| crystal | space group | case | method | remark | result |
|---|---|---|---|---|---|
| cubic Au1 Co3 | #221 | - | DFT-PBEsol | - | DOS within ~0.2 eV of EF 1.060 states/eV per atom; average Fermi velocity 3.450 10⁵ m/s; spin polarisation of the electronic states near the Fermi level -74.49 %; maximum local spin moment 1.683 Bohr magnetons |
| Al2 Ti1 | - | (010)-oriented film, thickness ≈ 12 Å, Ir substituted for the outermost Al | DFT-PBEsol | - | DOS within ~0.2 eV of EF 0.761 states/eV per atom |
| tetragonal iron selenide (FeSe) | #129 | - | rev-vdW-DF2 | doubtful | DOS within ~0.2 eV of EF 0.749 states/eV per atom; average Fermi velocity 2.466 10⁵ m/s |
| TaNbN2 | P-6m2 | (11-20) surface, 5.9 Å film | DFT-r2SCAN | - | DOS within ~0.2 eV of EF 0.585 states/eV per atom |
| Pt2STe | R3m | sheet, 2 layers | DFT-PBE | - | DOS within ~0.2 eV of EF 0.517 states/eV per atom |
| CoFe | - | (010) film, about 10 Å thick ({110} on the underlying cubic axes), with Mn for the outermost Fe | DFT-PBE | - | DOS within ~0.2 eV of EF 0.922 states/eV per atom; spin polarisation of the electronic states near the Fermi level -48.44 %; maximum local spin moment 3.263 Bohr magnetons |
| monoclinic Ge1 Ni2 Si1 | #11 | - | PBE+rVV10L | - | DOS within ~0.2 eV of EF 0.318 states/eV per atom |
| trigonal As1 I1 Rh1 | #156 | - | PBE+D3(BJ) | - | DOS within ~0.2 eV of EF 0.493 states/eV per atom; average Fermi velocity 4.970 10⁵ m/s; isotropic shear modulus μ (Hill approximation) 20.67 GPa; Hill Young's modulus EH 55.42 GPa; stiffness matrix element C11 115.0 GPa; stiffness matrix element C12 48.50 GPa |
| TiSiGe | F222 | - | DFT-r2SCAN | - | DOS within ~0.2 eV of EF 0.337 states/eV per atom |
| tetragonal Al2 Fe1 Mn1 Sn2 | #115 | (0 0 1) facet, 6.0 Å slab | DFT-PBEsol | - | DOS within ~0.2 eV of EF 0.833 states/eV per atom; spin polarisation of the electronic states near the Fermi level -34.16 %; maximum local spin moment 2.332 Bohr magnetons |
| trigonal Br1 P1 V1 | #156 | 2D sheet, 1-layer slab | DFT (LDA) | - | DOS within ~0.2 eV of EF 0.847 states/eV per atom; spin polarisation of the electronic states near the Fermi level 94.04 %; maximum local spin moment 0.934 Bohr magnetons |
| CdPb | P-6m2 | (11-20) surface, 6.8 Å film | PW91 | doubtful | DOS within ~0.2 eV of EF 0.333 states/eV per atom |